Simulation summary

| Crystal | Symmetry | System | Theory | Remark | Result |
|---|---|---|---|---|---|
| CoFe | P4mm | - | PBEsol+DMFT | - | maximum long-time d-shell magnetic moment in the paramagnetic phase 2.266 μ_B; highest instantaneous on-site magnetic moment of the d electrons 2.588 μ_B |
| ilmenite-type nickel(II) titanate | - | Pb_Ti, 1 out of 8 | PBEsol+DMFT | not the ground state | maximum long-time d-shell magnetic moment in the paramagnetic phase 1.866 μ_B; highest instantaneous on-site magnetic moment of the d electrons 1.904 μ_B |
| β-HgS | F-43m | Co substituting for Hg, 1 in 16 | PBEsol+DMFT | - | maximum long-time d-shell magnetic moment in the paramagnetic phase 2.779 μ_B; highest instantaneous on-site magnetic moment of the d electrons 2.832 μ_B |
| Rh-Zn-Al compound RhZn2Al6 | P-62m, #189 | (10-10) facet, 6.1 Å slab | PBEsol+DMFT | - | maximum long-time d-shell magnetic moment in the paramagnetic phase 0.044 μ_B; highest instantaneous on-site magnetic moment of the d electrons 1.097 μ_B; mass enhancement m*/m 1.012 |
| Ruddlesden-Popper Sr3Mn2O7 | - | neutral V_O (site 2 of 3), periodic cell with 48 atoms | PBEsol+DMFT | not the ground state | maximum long-time d-shell magnetic moment in the paramagnetic phase 3.998 μ_B; highest instantaneous on-site magnetic moment of the d electrons 4.113 μ_B |
| palladium nickel germanide PdNiGe | P2_1/m, #11 | - | PBEsol+DMFT | - | maximum long-time d-shell magnetic moment in the paramagnetic phase 0.012 μ_B; highest instantaneous on-site magnetic moment of the d electrons 0.969 μ_B; mass enhancement m*/m 1.140 |
| manganese(II) fluorosulfate (MnS2O6F2) | P-3, #147 | neutral V_O, periodic cell with 33 atoms | PBEsol+DMFT | - | maximum long-time d-shell magnetic moment in the paramagnetic phase 4.857 μ_B; highest instantaneous on-site magnetic moment of the d electrons 4.871 μ_B |
| CrGeO4 | I4_1md, #109 | - | PBEsol+DMFT | - | maximum long-time d-shell magnetic moment in the paramagnetic phase 1.998 μ_B; highest instantaneous on-site magnetic moment of the d electrons 2.364 μ_B |
| strontium manganese antimonide SrMnSb2 | P4/nmm, #129 | - | PBEsol+DMFT | not the ground state | maximum long-time d-shell magnetic moment in the paramagnetic phase 3.867 μ_B; highest instantaneous on-site magnetic moment of the d electrons 3.949 μ_B |
| ordered W0.75Mo0.25Ge0.5Si1.5 | C2/m, #12 | neutral W_Ge, periodic cell with 36 atoms | PBEsol+DMFT | - | maximum long-time d-shell magnetic moment in the paramagnetic phase 0.046 μ_B; highest instantaneous on-site magnetic moment of the d electrons 1.670 μ_B |
| Ir-Co compound Ir2Co | - | thin film exposing the (110) face, parent-cubic {100} orientation, with a thickness of about 9 Å | PBEsol+DMFT | - | maximum long-time d-shell magnetic moment in the paramagnetic phase 0.767 μ_B; highest instantaneous on-site magnetic moment of the d electrons 1.651 μ_B; mass enhancement m*/m 1.536 |
| MgCoCrS4 | Imma | neutral S vacancy (next to 2 Co, 1 Cr and 1 Mg), 28-atom cell | PBEsol+DMFT | - | maximum long-time d-shell magnetic moment in the paramagnetic phase 3.296 μ_B; highest instantaneous on-site magnetic moment of the d electrons 3.496 μ_B |
| yttrium manganese sulfide Y2MnS4 | Cmc2_1, #36 | neutral V_S (site 3 of 4), periodic cell with 28 atoms | PBEsol+DMFT | not the ground state | maximum long-time d-shell magnetic moment in the paramagnetic phase 4.779 μ_B; highest instantaneous on-site magnetic moment of the d electrons 4.802 μ_B |
| Zr2TiCN2 | P3m1, #156 | Mo_Zr (next to 3 C and 3 N), with 25% molybdenum | PBEsol+DMFT | - | maximum long-time d-shell magnetic moment in the paramagnetic phase 0.196 μ_B; highest instantaneous on-site magnetic moment of the d electrons 1.755 μ_B |
| CrCo7 | Fm-3m | Mn substituting for Cr, 1 in 4 | PBEsol+DMFT | - | maximum long-time d-shell magnetic moment in the paramagnetic phase 3.222 μ_B; highest instantaneous on-site magnetic moment of the d electrons 3.467 μ_B |
| Ti2SiN | P6_3/mmc, #194 | - | PBEsol+DMFT | - | maximum long-time d-shell magnetic moment in the paramagnetic phase 0.042 μ_B; highest instantaneous on-site magnetic moment of the d electrons 1.560 μ_B |
| copper bismuth oxide Cu2Bi5O12 | C2/m, #12 | neutral V_O (next to 1 Bi and 2 Cu), periodic cell with 38 atoms | PBEsol+DMFT | - | maximum long-time d-shell magnetic moment in the paramagnetic phase 0.666 μ_B; highest instantaneous on-site magnetic moment of the d electrons 0.974 μ_B |
| zirconium cobalt silicide Zr2Co12Si7 | P-6, #174 | - | PBEsol+DMFT | - | maximum long-time d-shell magnetic moment in the paramagnetic phase 0.231 μ_B; highest instantaneous on-site magnetic moment of the d electrons 1.447 μ_B |
| Fe-Rh-Pd-Zn compound FeRhPdZn | F-43m, #216 | - | PBEsol+DMFT | - | maximum long-time d-shell magnetic moment in the paramagnetic phase 2.904 μ_B; highest instantaneous on-site magnetic moment of the d electrons 3.024 μ_B |
| NbMoSeTe3 | P3m1 | V substituting for Nb, 1 in 4 | PBEsol+DMFT | - | maximum long-time d-shell magnetic moment in the paramagnetic phase 1.324 μ_B; highest instantaneous on-site magnetic moment of the d electrons 2.189 μ_B |
| MnTiF6 | Fm-3m | (001) surface, 4.0 Å film | PBEsol+DMFT | - | maximum long-time d-shell magnetic moment in the paramagnetic phase 4.908 μ_B; highest instantaneous on-site magnetic moment of the d electrons 4.917 μ_B |
| Mn6InGa3Al2 | Cm | - | PBEsol+DMFT | - | maximum long-time d-shell magnetic moment in the paramagnetic phase 3.021 μ_B; highest instantaneous on-site magnetic moment of the d electrons 3.289 μ_B |
| cesium rubidium palladium selenide CsRbPdSe2 | C2/m, #12 | - | PBEsol+DMFT | - | maximum long-time d-shell magnetic moment in the paramagnetic phase 0.011 μ_B; highest instantaneous on-site magnetic moment of the d electrons 0.770 μ_B |
| manganese palladium sulfide MnPdS2 | R-3m, #166 | (11-20) facet, 6.2 Å slab | PBEsol+DMFT | - | maximum long-time d-shell magnetic moment in the paramagnetic phase 3.879 μ_B; highest instantaneous on-site magnetic moment of the d electrons 4.007 μ_B |